First-principles data

Crystal	Space group	System	lab value	Theory	Remark	Result
Fm-3m SrS(100) on Pnma SrH2(011)	-	-	-	r2SCAN+rVV10 with HSE06 band edges	-	valence band lineup (SrS measured from SrH2) 0.451 eV; conduction band lineup (SrS measured from SrH2) -0.343 eV
Al2TiO5(010) [Cmcm] with an AlInP2(100) [P-4m2] [zincblende (110)] overlayer	-	-	-	r2SCAN+rVV10 with HSE06 band edges	-	valence band lineup (AlInP2 measured from Al2TiO5) 2.87 eV; conduction band lineup (AlInP2 measured from Al2TiO5) 0.339 eV
BeZr6Ge2	P-62m, no. 189	partner: sapphire(0001)	-	r2SCAN	-	work of adhesion on sapphire(0001) (r2SCAN) 1.85 J/m^2; wetting ratio on sapphire(0001) (r2SCAN) 0.52
Fm-3m KBr(100) on P63/m AcBr3(11-20)	-	-	-	r2SCAN+rVV10 with HSE06 band edges	-	valence band lineup (KBr measured from AcBr3) -0.181 eV; conduction band lineup (KBr measured from AcBr3) 0.406 eV
Ag(111) [Fm-3m]/ZnSe(111)A [F-43m] interface, coincidence cell 3	-	-	Ag on ZnSe: Schottky barrier for electrons = 1.21 eV (300 K)	r2SCAN+rVV10 with HSE06 band edges	this method failed a lab check: a barrier's change between two metals on one substrate	φBn 0.999 eV; φBp 1.34 eV
NaF(100) [Fm-3m]/Ca3AsN(100) [Pnma] stack	-	-	-	r2SCAN+rVV10	-	work of separation per unit area 0.450 J/m^2; shortest interfacial contact distance 2.28 Å; interface dipole -0.786 eV
CdSe(10-10)–TiAl interface	-	-	-	r2SCAN with HSE06 band edges	this method failed a lab check: a barrier's change between two contacts on one III–V crystal; this method failed a lab check: a barrier's change between two nitrides or other such compounds on Si or Ge	φBn -0.196 eV; φBp 1.61 eV
RbF(100) [Fm-3m]/BaTiO3(100) [Amm2] stack, coincidence cell 2	-	-	-	r2SCAN+rVV10	-	work of separation per unit area 1.47 J/m^2; shortest interfacial contact distance 2.02 Å; interface dipole -2.90 eV
ZrRh3(110) [Pm-3m]/ScAl3N4(010) [Cm] [wurtzite (11-20)] interface	-	-	-	r2SCAN+rVV10 with HSE06 band edges	this method failed a lab check: a barrier's change between two metals on one substrate	φBn 2.57 eV; φBp 2.47 eV
PtS(101) [P42/mmc] with a NaBr(110) [Fm-3m] overlayer	-	-	-	r2SCAN+rVV10 with HSE06 band edges	-	valence band lineup (NaBr measured from PtS) -2.42 eV; conduction band lineup (NaBr measured from PtS) 1.35 eV
Bi13Sc26La	P4mm, no. 99	partner: MgO(001)	-	r2SCAN	-	work of adhesion to MgO(001) (r2SCAN) 1.69 J/m^2; r2SCAN adhesion-to-cohesion ratio on the (001) surface of MgO 1.23
AlN(10-10) [P63mc]/CdSe(10-10) [P63mc] stack	-	-	-	r2SCAN+rVV10	-	work of separation per unit area 1.08 J/m^2; shortest interfacial contact distance 2.22 Å; interface dipole -0.675 eV
BeSe(100) [F-43m] with a ZrO2(001) [P42/nmc] overlayer, coincidence cell 2	-	-	-	r2SCAN+rVV10 with HSE06 band edges	-	valence band lineup (ZrO2 measured from BeSe) -3.56 eV; conduction band lineup (ZrO2 measured from BeSe) -1.20 eV
Cu2HgSiTe4(001) [I-42m] with a Sr3Ti2O7(001) [I4/mmm] overlayer	-	-	-	r2SCAN+rVV10 with HSE06 band edges	-	valence band lineup (Sr3Ti2O7 measured from Cu2HgSiTe4) -1.89 eV; conduction band lineup (Sr3Ti2O7 measured from Cu2HgSiTe4) 0.865 eV
Si3N4(10-10) [P31c] with a CaTiO3(001) [Pnma] overlayer	-	-	-	r2SCAN+rVV10 with HSE06 band edges	-	valence band lineup (CaTiO3 measured from Si3N4) -2.17 eV; conduction band lineup (CaTiO3 measured from Si3N4) -4.39 eV
TiN(001)/Sr-terminated orthorhombic perovskite-structured SrZrO3(101)	-	-	-	r2SCAN+rVV10	this method failed a lab check: a work of adhesion's change between two substrates	interface separation energy 1.00 J/m^2; work of adhesion (capped at twice the metal surface energy) 1.00 J/m^2; contact angle (CA) 116 degrees
MgVO2	Fd-3m	-	-	r2SCAN	-	calculated smallest direct band-gap energy Eg,dir 1.90 eV
FeCo(110) [Pm-3m]/HgF2(110) [Fm-3m] stack	-	-	-	r2SCAN+rVV10	this method failed a lab check: work of separation	work of separation per unit area 2.42 J/m^2
Bi2Ca2O7	Imma, no. 74	-	-	r2SCAN	-	cell volume per atom 14 Å³ per atom
ZrC(100)–monolayer TiS3 interface	-	-	-	r2SCAN+rVV10 with HSE06 band edges	this method failed a lab check: a barrier's change between two contacts, against spectra	φBn 0.146 eV; φBp 0.969 eV
Fm-3m NaBr(100) on P4/nmm ThOTe(001)	-	-	-	r2SCAN+rVV10	-	work of separation per unit area 0.325 J/m^2; shortest interfacial contact distance 3.16 Å; interface dipole -0.304 eV
Fm-3m KF(100) on Fd-3m MgIn2S4(100)	-	-	-	r2SCAN+rVV10	-	work of separation per unit area 0.268 J/m^2; shortest interfacial contact distance 2.19 Å; interface dipole -2.15 eV
ZnTe(111)B [F-43m]/Zn2SiO4(21-31) [R-3] stack	-	-	-	r2SCAN+rVV10	-	work of separation per unit area 1.07 J/m^2; shortest interfacial contact distance 1.88 Å; interface dipole 0.102 eV
HfSeS on PtTeSe	-	-	-	r2SCAN+rVV10 with HSE06 band edges	-	conduction band lineup (HfSeS measured from PtTeSe) -0.192 eV
SrP(10-10) [P-62m] with a SrF2(110) [Fm-3m] overlayer	-	-	-	r2SCAN+rVV10 with HSE06 band edges	-	valence band lineup (SrF2 measured from SrP) -7.25 eV; conduction band lineup (SrF2 measured from SrP) 0.687 eV
Co3Si6H	R-3m, no. 166	-	-	r2SCAN	-	formation energy per atom -0.2 eV/atom
NaF(100) [Fm-3m]/Te(10-10) [P3121] stack	-	-	-	r2SCAN+rVV10	-	work of separation per unit area 0.188 J/m^2; shortest interfacial contact distance 3.23 Å; interface dipole -0.268 eV
ReZrSi	P4122, no. 91	-	-	r2SCAN	-	lattice-mismatch strain for the best symmetry-conserving match to a diamond(001) substrate 1.8 %; smallest supercell area lattice-matched to diamond(001) within 2% 25 Å²; misfit strain for the best simple symmetry-preserving match to diamond(001) 1.8 %; lattice-mismatch strain for the best simple fit to a diamond(001) substrate 1.8 %
InAs/Al0.5Ga0.5As0.4375Sb0.5625 interface on InP(001)	-	-	-	HSE06 + SOC	-	valence band lineup (InAs measured from Al0.5Ga0.5As0.4375Sb0.5625) -0.105 eV; calculated energy gap of InAs 0.319 eV
I41/amd Sn(100) on Pa-3 SrN2O6(100)	-	-	-	r2SCAN+rVV10	this method failed a lab check: work of separation	work of separation per unit area 0.223 J/m^2
Ca(111) [Fm-3m]/AlN(10-10) [P63mc] stack	-	-	-	r2SCAN+rVV10	this method failed a lab check: work of separation	work of separation per unit area 1.79 J/m^2
Fd-3m MgAl2O4(111) on Fm-3m Li2O(111)	-	-	-	r2SCAN+rVV10	-	work of separation per unit area 2.94 J/m^2; shortest interfacial contact distance 1.71 Å; interface dipole -0.524 eV